DFT results

At the LAK + defect scattering theory level, substitutional osmium (Os_Rh) in elemental rhodium (Fm-3m, cubic) shows a residual resistivity in the dilute limit of 1.13 μΩ cm per at.%. According to ωB97X-D3(BJ), gaseous GeClI⁻ (doublet, anion of: chloroiodogermylene) has a Ge-Cl distance of 2.301 Å, a Ge-I distance of 2.667 Å and a Cl-Ge-I angle of 98 degrees. According to transition-state theory on HSE06-D3(BJ)//r2SCAN+rVV10, the reaction GaH(g) + NH2* → NH(GaH2)* (insertion in a surface bond) at a surface In atom on InN(0001) with co-adsorbed H on surrounding sites (fractional H surface coverage 0.75, In-H at a neighbouring site, slab supercell with 1.30 nm² surface area per side) (remark: not checked against measurements; a lower path may exist; the surface rearranged as it relaxed) has a log10 of the rate constant of crossing the barrier in s⁻¹ (from the adsorbed state, 400 °C) of -6.3, a log10 of the rate constant of crossing the barrier in s⁻¹ (from the adsorbed state, 550 °C) of -2.7 and a log10 of the rate constant of crossing the barrier in s⁻¹ (from the adsorbed state, 700 °C) of -0.1. According to DD-PBE0, substitutional Cl on the O site in amorphous In-Zn-O (In:Zn = 5:1) (O position with first-shell In at 2.09, 2.10, 2.16 Å in the undefected host, EF at the CB minimum, (1/2)Cl₂ and (1/2)O₂ as energy references) (remark: a learned potential made the glass; not checked against measurements; one site in one model; may include the glass's own relaxation; includes a lasting rearrangement of the glass) has a formation energy (charge +1) of 1.44 eV. At the DFT (r2SCAN) level, wurtzite GaN with 16.7% Y on the cation sublattice ((0001) epitaxial film, +2% biaxial strain, alloy modeled by one Ga₄₀Y₈N₄₈ SQS, polarization reversal of 48 formula units along the lowest path found without constraints) (remark: not checked against measurements) shows a switching barrier of 77.0 meV per formula unit. According to r2SCAN ΔSCF on r2SCAN+rVV10 geometries, a Cl atom (bonded to Si; one of 2 alike) of intact adsorbed SiCl2 on NH₂- and NH-covered beta-phase Si₃N₄(0001) (6.0 and 6.0 per nm², respectively) (θ = 0.67 nm⁻²) (remark: its lab check passed, but had no case like this; at best metastable, as a reacted form is lower) has a core-level Cl 2p3/2 binding energy (from the vacuum level of the adsorbate-free surface, calibrated to one measured line) of 202.67 eV. According to DFT (r2SCAN), an In atom (bonded to 4 O and 1 H; to 5 O without the defect; 1.96 Å from the defect) at an O vacancy holding one H (charge +1; as H on metal; the missing O was bonded to 3 In; nearest metals In at 2.0 Å, In at 2.1 Å, In at 2.5 Å, Ga at 3.2 Å and In at 3.5 Å) in non-crystalline In-Ga oxide of metal composition In:Ga = 1:1 (remark: not checked against measurements; a learned potential made the glass; without the cell's charged background, about 0.2 eV higher per unit of positive charge; with the core hole its sign may differ) has an initial-state In 1s binding-energy shift (relative to its element's mean in the defect-free film) of 0.59 eV and an initial-state In 1s binding-energy shift (relative to the same atom without the defect) of 0.57 eV. According to DFT-PBEsol, polar orthorhombic (Pca21) HfO2 with Sc on 6.25% of the cation sites and F on 3.12% of the anion sites (stress-free, one quasi-random Hf30Sc2O62F2 cell, uniform polarization reversal with the polar and spacer layers swapping roles) (remark: not checked against measurements; another path to the same state is lower) has a switching barrier of 99.8 meV per formula unit. At the r2SCAN (VASP) level, Sn substituting for Ga at the (111) coherent twin boundary in gallium monophosphide (F-43m, cubic) (rotational twin, +1 charge state, energy zero at its bulk site on the lower-energy side of the polar interface) (remark: not checked against measurements; uncertain by about 0.005 eV from the potential step across the fault) shows a site energy (1.2 Å from the fault's middle towards the anion face, in hexagonal stacking) of -0.025 eV, a site energy (2.0 Å from the fault's middle towards the cation face, in cubic stacking) of -0.013 eV, a site energy (4.3 Å from the fault's middle towards the anion face, in cubic stacking) of 0.000 eV, a site energy (5.1 Å from the fault's middle towards the cation face, in cubic stacking) of 0.000 eV and a site energy (7.5 Å from the fault's middle towards the anion face, in cubic stacking) of 0.000 eV. At the LAK ΔSCF on r2SCAN geometries level, an O atom (of a hydroxyl; neighbours In at 2.17 Å (which has 6 O), In at 2.18 Å (6 O), In at 2.37 Å (4 O); H at 0.990 Å; 0.99 Å from the defect) at interstitial H (charge -1; as a hydroxyl; nearest metals Zn at 2.2 Å, In at 2.6 Å, Ga at 2.6 Å, In at 2.7 Å and In at 2.8 Å) in amorphous phase of InGaZnO₄ (3 K/ps quench) (remark: a learned potential made the glass; metals trap two of the electrons, and in HSE06 such forms are almost never as stable as charge +1; includes a lasting rearrangement of the glass; without the cell's charged background, about 0.2 eV higher per unit of positive charge) shows a core-level O 1s binding-energy shift (relative to its element's mean in the defect-free film) of 1.33 eV. According to hybrid DFT (HSE06), a zinc-for-gallium substitution (Zn_Ga) in monoclinic gallium sesquioxide (charge 0, spin 1/2, on the Ga site with 4 O at a mean 1.84 Å, about Cs symmetry, nucleus: Ga with 6 O at 1.92 to 2.08 Å, 2.05 Å from the atom with the most spin, mean of 2 alike) has a quadrupole coupling eQVzz/h of ⁶⁹Ga of 14.3 MHz, a field-gradient asymmetry η of 0.61, a net spin on the atom (in its Voronoi cell) of -0.006 electrons, a net s spin on the atom (in its PAW sphere) of -0.003 electrons, a net p spin on the atom (in its PAW sphere) of -0.006 electrons and a net d spin on the atom (in its PAW sphere) of -0.001 electrons. According to HSE06 on r2SCAN+rVV10 geometries, P21/c Hf₀.₅Zr₀.₅O₂ co-doped with 6.25% La on the cation sublattice and 3.12% F on the anion sublattice (σ = 0, single SQS configuration, Hf₁₅Zr₁₅La₂O₆₂F₂) (remark: not checked against measurements) has a calculated band gap (counting any defect levels) of 5.49 eV. At the DFT-PBEsol level, the band of the wag of SiH2 bonded to C and Cl (one mode per cell) at the reacting site after the step SiH2Cl2(g) → SiH2Cl* + Cl* (at the two atoms of one dimer (bare Si and bare C)) on otherwise H-terminated Si(001)-2×1 (in-plane cell area of 2.4 nm²) (remark: the product may have lower forms) shows a harmonic wavenumber of 833 cm-1. At the RPBE//rev-vdW-DF2 level, the reaction Al(Cp)* → Al* + (Cp)* on Al-terminated Al3Ta(110) (remark: this method puts whole depositions too far uphill) shows a reaction energy (each species adsorbed separately) of -0.20 eV. At the transition-state theory on ωB97M-V//r2SCAN+rVV10 level, the reaction [C5H9O2]* + HfCp(NMe2)3 → NMe2* + [C5H9O2]Hf(C5H5)(NMe2)2* (HfCp(NMe2)3 = (cyclopentadienyl)tris(dimethylamido)hafnium) at a full inhibitor layer of pivalic acid (bound by tBuCOOH + OH* → C5H9O2* + H2O; 3.3 per nm²), less one molecule per cell, on amorphous HfO2 with 6.7 OH per nm² (1.19 nm² cell, gas at 10 Pa) (remark: not checked against measurements; an unconfirmed saddle; one patch of a glass that a learned potential made; with estimated vibrations) shows a Arrhenius activation energy of the reaction from the adsorbed state (250 °C) of 1.89 eV, a log10 of the rate constant of the reaction from the adsorbed state in s⁻¹ (250 °C) of -8.7 and a log10 of the reaction probability per collision (250 °C) of -16.7. According to r2SCAN + Landauer transport, H at the Σ5 twist boundary on the (001) plane of bcc Mo (interstitial site, solute coverage 2.01 atoms/nm²) (remark: this method missed its lab check on pure metals' clean boundaries; may not be converged) has a specific resistance added to the clean boundary's of 0.090 fΩ m², a specific resistance of 1.21 fΩ m², a mean electron reflection probability of 59.9 % and a Landauer conductance per area of 0.4959 ×10¹⁵ S/m². At the hybrid DFT (HSE06) level, SiO₂/Si(110) interface with a nearby oxygen vacancy (a-SiO₂ side, 3.5 Å from interface 1, site with 2 Si nearest neighbors) (remark: one site in one model; shallow levels aren't counted) shows a stable charge across the gap of Si of 0.00 e. At the ωB97X-D3(BJ) level, gaseous NiOCl⁺ (singlet, rearranged, cation of: chlorooxonickel) (remark: lacks the spin-orbit correction) shows a harmonic wavenumber (mode 1 of 3 in ascending order) of 130 cm-1, a harmonic wavenumber (mode 2 of 3 in ascending order) of 240 cm-1 and a harmonic wavenumber (mode 3 of 3 in ascending order) of 921 cm-1. At the r2SCAN+rVV10 level, the reaction Cu* + Cl* + NH3(g) → Cu(NH2)* + HCl(g) at a top Cu atom (originally bonded to 3 Cl) on (110) facet of CuCl (surface area of 1.60 nm² per cell) (remark: not checked against measurements; the whole slab distorted, so it may not be the real surface) shows a reaction energy of the ligand's uptake of 0.84 eV. At the r2SCAN+rVV10 level, one He atom in porous organosilicate glass (SiCOH) with two methyl groups to three Si (modelled as Si27C18O45H54) (at one cell's bottleneck, centred 2.62 Å from the nearest atom of the undisturbed glass, closest contact He to H 2.72 Å, at the transition state) (remark: the glass is a bond-switching model) shows a Bader charge of He of -0.01 e, a largest displacement of an atom of the glass of 0.10 Å and a strain energy of the glass of 0.00 eV. According to r2SCAN on HSE06 geometries, N on As's site next to a vacancy of As in zinc-blende GaAs (F-43m) (charge 0, spin 1/2, about C1 symmetry, nucleus: Ga with 4 As at 2.45 to 2.46 Å, 4.09 Å from the atom with the most spin) (remark: this charge is never the stable one) has a net spin on the atom (in its Voronoi cell) of 0.022 electrons. At the DFT (r2SCAN) level, an O atom (bonded to 1 Ga and 2 Zn; 3.31 Å from the defect) at interstitial H (charge -1; as H on metal; nearest metals Zn at 1.6 Å, Zn at 2.0 Å, Zn at 2.5 Å, Zn at 2.7 Å and Zn at 3.1 Å) in amorphous InGaZnO_x (In/Ga/Zn molar ratio 1/1/4) (remark: such values missed their lab check; a learned potential made the glass; usually not the lowest form at this charge) shows a quadrupole coupling C_Q of ¹⁷O of 4.35 MHz and a field-gradient asymmetry η of 0.71. According to RPBE, Co-doped Σ5 (310)[001] symmetric tilt grain boundary of bcc Nb (Γ = 1/0.86 atoms/nm²) (remark: only its sign in r2SCAN was checked against measurements; the two sides sheared, so it depends on the coverage) has a Rice-Wang change in the work of separation per solute atom (negative if embrittling) (solute left where the cleavage finds it) of 0.82 eV. At the r2SCAN+rVV10 level, atomic Cl adsorbed on hydroxylated anatase TiO2(001), with 4.7 terminal OH per nm² (coverage 0.78 per nm²) (remark: not checked against measurements; the real surface's reconstruction is left out) shows an adsorption energy (negative if bound) of -0.67 eV and an adsorption energy (against half a free Cl2 molecule) of 0.64 eV.